otherwise H-covered Si(001)-2×1, reaction CH3* + H* → CH4(g) (recombinative desorption) at neighbouring atoms of two dimers in one row (Si-CH3 and Ge-H), 2.36 nm² cell by rev-vdW-DF2//r2SCAN+rVV10 (remark: r2SCAN+rVV10 missed its lab check on barriers; a state with two lone dangling bonds may have a lower, spin-polarized form) → activation barrier 2.53 eV, reverse barrier (from the adsorbed products) 0.94 eV
gas-phase reaction AsMe2Cl → AsMe2 + Cl by ωB97M-V//PBE0-D3(BJ) → bond dissociation enthalpy at 298 K 338.0 kJ/mol, Gibbs energy of reaction at 298 K and 1 bar 299 kJ/mol, Gibbs energy of reaction at 500 K and 1 bar 272 kJ/mol, Gibbs energy of reaction at 700 K and 1 bar 246 kJ/mol
amorphous HfO2, initial OH coverage 6.7 nm⁻², adsorbed HCl amount 6.7 nm⁻², simulation cell with a 1.20 nm² cross-section parallel to the surface by r2SCAN+rVV10 (remark: a rebuilt layer, which a real surface needn't reach; from a provisional projection; one patch of a glass that a learned potential made) → mean H-O ICOHP (added H bonded to 1 O) -8.83 eV, mean H-O bond order ICOBI (added H bonded to 1 O) 0.72
gas-phase reaction SiH2(SMe2) → SiH2 + Me2S by PBE0-D3(BJ) → Si-S distance to the leaving ligand in the reactant 2.297 Å, total Wiberg-Mayer bond order to the leaving ligand 0.73, relaxed force constant of the bond that breaks 102 N/m, Bader charge on the leaving ligand in the reactant 0.01 e, electronic dissociation energy to unrelaxed fragments 143 kJ/mol
[Fe(C3H4N2)(OH)(H2O)4]+ in water, octahedral, quintet, ligand bound by 1 ring N, protonated at ring N; ligand, in any protonation state: imidazole by ωB97M-V/SMD//B3LYP-D4 with no outer waters → HOMO energy -8.188 eV, LUMO energy (may be a diffuse state) 0.525 eV, continuum solvation energy -293.1 kJ/mol, dipole moment (about the center of mass) 7.36 D
(0001)-oriented wurtzite Al0.67Sc0.33N between shorted (111)-oriented platinum electrodes, 8 cation planes thick, ordered alloy with zigzag chains of the rarer cation, at -2% biaxial strain, fcc Pt strained to fit the film, abrupt single-domain model, at the interface that the polarization points away from by r2SCAN+rVV10 (remark: not checked against measurements) → areal density of contacts from the film's Al to the electrode's Pt 18.8 per nm², shortest length of contacts from the film's Al to the electrode's Pt 3.04 Å, mean length of contacts from the film's Al to the electrode's Pt 3.07 Å
pre-reactive complex in the gas-phase reaction of MoCl5 with Si(CH3)(OSiH3)3 to give Mo(CH3)Cl4 and SiCl(OSiH3)3, doublet; second reactant: a molecular model of a methyl; surface modeled: a low-k organosilicate by r2SCAN-D4//ωB97X-D3(BJ) (remark: not checked against measurements) → enthalpy at 298 K relative to the separated reactants -32.7 kJ/mol
amorphous Ga-Zn oxide (Ga:Zn = 5:1), Ga atom (bonded to 4 O; 2.46 Å from the defect) at interstitial H (charge +1; as a hydroxyl; nearest metals Ga at 2.5 Å, Ga at 2.5 Å, Zn at 2.6 Å, Zn at 2.9 Å and Ga at 3.1 Å) by r2SCAN meta-GGA (remark: not checked against measurements; a learned potential made the glass; without the cell's charged background, about 0.2 eV higher per unit of positive charge; with the core hole its sign may differ) → initial-state Ga 1s binding-energy shift (relative to its element's mean in the defect-free film) 0.49 eV, initial-state Ga 1s binding-energy shift (relative to the same atom without the defect) 0.48 eV
tetragonal (P42/nmc) ZrO2 with Gd on 6.25% of the cation sites and compensating vacancies on 1.56% of the O sites, clamped to the polar phase's (001) plane at 0% biaxial strain, in its own lowest orientation, one quasi-random Zr30Gd2O63 cell by r2SCAN+rVV10 → effective coordination number of Gd 7.7, mean bond length of Gd 2.347 Å, effective coordination number of Zr 6.5, mean bond length of Zr 2.151 Å, effective coordination number of O 3.3, mean bond length of O 2.160 Å
reaction Mo(N(CH3)2)4(g) + 2 SiH3N(CH3)2(g) → MoSi2(s) + 6 CH3NCH2(g) + 6 H2(g) by RPBE//rev-vdW-DF2 (remark: this method missed its lab check, putting depositions too far uphill) → electronic reaction energy 3.32 eV, reaction free energy with each gas at 1 bar (200 °C) -3.55 eV, reaction free energy with each gas at 1 bar (300 °C) -4.74 eV, reaction free energy with each gas at 1 bar (400 °C) -5.95 eV
monoclinic (P21/c) Hf0.5Zr0.5O2 with Al on 12.5% and Ce on 6.25% of cation sites and compensating vacancies on 3.12% of O sites, zero pressure, one Hf13Zr13Al4Ce2O62 SQS by HSE06 on r2SCAN+rVV10 geometries (remark: not checked against measurements) → theoretical band gap (counting any defect levels) 3.6 eV
amorphous InGaZnO4 with 6.9 OH groups/nm², Hf atom (bonded to 4 N, and to O of the surface) of intact adsorbed Hf(NMe2)4, adsorbed at a surface density of 0.86 × 10¹⁴ per cm² by HSE06 ΔSCF on r2SCAN+rVV10 geometries (remark: its lab check passed, but had no case like this; one small patch, and a learned potential made the glass; the surface is metastable, as it has a lower form; its calibration, in a metal, may not carry over; less sure for a transition metal in a compound) → core-level Hf 4f7/2 binding energy (from the vacuum level of the adsorbate-free surface, calibrated to one measured line) 20.26 eV
amorphous In-Ga-Zn oxide (In:Ga:Zn = 5:1:3), O atom (bonded to 2 In and 2 Zn; 3.21 Å from the defect) at an O vacancy holding two H (charge 0; as two H on metals; the missing O was bonded to 3 In and 1 Zn; nearest metals In at 1.9 Å, In at 2.5 Å, In at 2.5 Å, Zn at 2.6 Å and In at 3.6 Å) by LAK on r2SCAN geometries (remark: such values missed their lab check; a learned potential made the glass) → quadrupole coupling C_Q of ¹⁷O 1.60 MHz
amorphous In-Ga-Zn oxide (In:Ga:Zn = 4:1:1), O atom (bonded to 2 In and 1 Ga; 2.77 Å from the defect) at an O vacancy (charge +2; the missing O was bonded to 3 In and 1 Zn; nearest metals Zn at 2.1 Å, In at 2.4 Å, In at 2.7 Å, In at 2.8 Å and Ga at 3.2 Å) by HSE06 on r2SCAN geometries (remark: such values missed their lab check; a learned potential made the glass; includes a lasting rearrangement of the glass; the sign means little, as η is near 1) → quadrupole coupling C_Q of ¹⁷O 4.02 MHz
the reaction CHC* → C2* + H* on Si-terminated C54-TiSi2(111) by harmonic transition-state theory on RPBE//rev-vdW-DF2 (remark: the surface itself rearranges) → log10 of the forward rate constant in s⁻¹ (200 °C) -0.2, log10 of the forward rate constant in s⁻¹ (300 °C) 2.2, log10 of the forward rate constant in s⁻¹ (400 °C) 3.9, log10 of the backward rate constant in s⁻¹ (300 °C, per site at unit coverages) 5.2
gas-phase ion-pair formation e⁻ + NEt2 → CH3CH2NCH2⁺ + CH3⁻ + e⁻, parent molecule: diethylaminyl radical by ωB97M-V//ωB97X-D3(BJ) (remark: not checked against measurements) → thermochemical threshold energy at 0 K 9.82 eV